Simulation summary

MACE-MPA-0 (machine-learned potential) predicts that InAl3Sb2As2 (Cmm2) has a bulk modulus K of 56 GPa. r2SCAN predicts that A15 IrNb3 has a bulk modulus K of 233 GPa. PET-OMat-S+D3(BJ) (machine-learned potential) gives Ga3Te2Se (Cm) a bulk modulus K of 23 GPa. PET-MAD-S 1.6 (machine-learned potential) gives Zn6SeSTe4 (C2) a bulk modulus K of 52 GPa. PBEsol predicts that Sc3Li2NaN3Cl3 (Cm) has a bulk modulus K of 64 GPa. GFN1-xTB (tight binding) gives ordered AlP0.75As0.25 (Amm2) a bulk modulus K of 70 GPa. SevenNet-0 (machine-learned potential) predicts that PbSn3PdFe (C2) has a bulk modulus K of 68 GPa. PET-OMat-S (machine-learned potential) predicts that PtWTa2Si3Ge (Pm) has a bulk modulus K of 190 GPa. EAM (force field) predicts that AlMo3 (Immm) has a bulk modulus K of 168 GPa. PBEsol predicts that Al2InScO6 (P-3m1) has a bulk modulus K of 202 GPa. PET-OMat-S+D3(BJ) (machine-learned potential) gives BiSbSTe2 (R3m) a bulk modulus K of 38 GPa. r2SCAN gives antifluorite K2Se a bulk modulus K of 18 GPa. PBEsol predicts that SrBaNaO6Cl (F-43m) has a bulk modulus K of 98 GPa. MACE-MPA-0 (machine-learned potential) gives Ga2Al3AsSb4 (R3m) a bulk modulus K of 53 GPa. PET-OMat-S (machine-learned potential) predicts that Na3BSe3 (C2/c) has a bulk modulus K of 16 GPa. PBEsol predicts that Al6VY (I4mm) has a bulk modulus K of 97 GPa. LDA predicts that CdPbSeTe (R3m) has a bulk modulus K of 61 GPa. PBEsol gives InMgMn6C2 (Fm-3m) (remark: doubtful) a bulk modulus K of 175 GPa. PET-OMAD-S (machine-learned potential) gives ZnSiN2 (P3m1) a bulk modulus K of 182 GPa. PBE gives AlWCN (P3m1) a bulk modulus K of 211 GPa. PET-OMAD-S (machine-learned potential) predicts that Mg2CdZn3S3Se3 (P31m) has a bulk modulus K of 58 GPa. PET-OMat-S (machine-learned potential) predicts that MgAl3Si8 (R-3m) has a bulk modulus K of 68 GPa. PET-OMat-S (machine-learned potential) gives Al3Ga3N2P4 (Cm) a bulk modulus K of 90 GPa. PBE predicts that Li4H3ZnN3 (Imm2) has a bulk modulus K of 56 GPa. PET-OMat-S (machine-learned potential) predicts that ilmenite NbNaO3 has a bulk modulus K of 75 GPa. Experimentally, NbNaO3 (Pbcm) has a bulk modulus of 157.5 GPa (298 K). PBEsol gives Pd (Fm-3m) a bulk modulus K of 216 GPa. When Pd (Fm-3m) is measured, the bulk modulus is 193 GPa (compressibility). PET-OMAD-S (machine-learned potential) gives ordered Hf0.5Ti0.5Si2 (Amm2) a bulk modulus K of 133 GPa. MACE-MPA-0 (machine-learned potential) gives Zn9SnMg2O12 (P31m) a bulk modulus K of 113 GPa. PBE gives InGa2Al3P6 (Cm) a bulk modulus K of 77 GPa. EAM (force field) gives Pt2CoFe (Pmmm) a bulk modulus K of 224 GPa. SevenNet-0 (machine-learned potential) predicts that Ti2TaNbCo12 (I4/mmm) has a bulk modulus K of 195 GPa. SevenNet-l3i5 (machine-learned potential) gives Sn2Ge2CSi7 (Cm) a bulk modulus K of 69 GPa.